DFT results

K2SnH2S3 (P1) was studied in r2SCAN+rVV10, where its volume per atom equals 24 Å^3/atom.